Simulation summary

r2SCAN run on Cu₄LaAsP₂ (#129) finished: 5d-projected electron count per La site in the occupied bands = 2.4, occupied La 5d band center relative to the Fermi level = -3.82 eV, 4f-projected electron count per La site in the occupied bands = 0.3, occupied La 4f band center relative to the Fermi level = -2.17 eV, 3d-projected electron count per Cu site in the occupied bands = 9.7, occupied Cu 3d band center relative to the Fermi level = -3.41 eV
r2SCAN run on Ni7GaGe2 (I4/mmm) finished: resistivity–mean free path product along the worst axis = 18.5 ×10⁻¹⁶ Ω m²
r2SCAN+U+rVV10 run on MnCo₃O₈ (#166) finished: m*_DOS (electrons) = 11 m0, conduction band effective density of states Nc at 300 K = 9.5e+20 cm⁻³, CB1–CB2 separation within the CBM spin channel = 0.01 eV, hole mass = 2.5 m0, valence band DOS mass = 4.8 m0, 300 K effective density of valence-band states NV = 2.6e+20 cm⁻³
r2SCAN run on GaZnON (#29) finished: pressure coefficient of the band gap dE_g/dP = 24.2 meV/GPa, calculated volume deformation potential of the band gap aV = -4.12 eV, calculated dE_g^dir/d ln V = -4.12 eV, B = 170 GPa
r2SCAN run on Li₂FrH₃ (#63) finished: effective mass of electrons along the crystallographic b axis = 0.41 m0, c-axis electron effective mass = 0.45 m0, me*[100] = 0.51 m0
r2SCAN+rVV10 run on Sn5BiSb4 (I4/mmm) finished: density of states at the Fermi level = 0.38 per eV per atom
HSE06 run on SnZnKRb (#11) finished: calculated lowest direct bandgap = 0.90 eV, calculated band gap with SOC = 0.71 eV, calculated SOC-corrected minimum direct gap = 0.91 eV
r2SCAN run on Pt₂Li₃As (#141) finished: 450 nm reflectance = 54 %, 550 nm reflectance = 53 %, 633 nm reflectance = 51 %, 650 nm reflectance = 51 %
r2SCAN + spin-orbit coupling run on C₁₅H₁₉BBr₂Fe (#2) finished: valence-band spin splitting = 0.00 meV, k-linear spin-splitting coefficient of the valence band = 0.00 eV Å, spin-orbit-induced spin splitting in the conduction band = 0.00 meV, conduction band spin splitting parameter αc = 0.00 eV Å
r2SCAN run on In₆PtSi₂O₉ (#225) finished: shear modulus μ = 62.0 GPa, modulus of elasticity in tension = 163 GPa, Poisson's ratio σ = 0.32, ρ = 7.29 g/cm³, B = 148 GPa, universal anisotropy index (5G_V/GR + KV/KR − 6) = 0.65
r2SCAN run on SnPd₆Sb₂ (#189) finished: orbital-resolved DOS at EF for Pd 4d (eV⁻¹ per Pd atom) = 0.20, orbital-resolved DOS at EF for Sn 5s (eV⁻¹ per Sn atom) = 0.025, orbital-resolved DOS at EF for Sn 5p (eV⁻¹ per Sn atom) = 0.41, orbital-resolved DOS at EF for Sb 5s (eV⁻¹ per Sb atom) = 0.10, orbital-resolved DOS at EF for Sb 5p (eV⁻¹ per Sb atom) = 0.34
r2SCAN+U run on FeZnRb₄Cs₂O₅ (#8) finished: electric field gradient Vzz at Zn = 20.2 ×10²¹ V/m², electric field gradient asymmetry η at the zinc nucleus = 0.27, absolute value of the nuclear quadrupole coupling constant of zinc = 59.4 MHz, highest-frequency Zn NQR line = 17.6 MHz, electric field gradient Vzz at Fe = 6.63 ×10²¹ V/m², electric field gradient asymmetry η at the iron nucleus = 0.69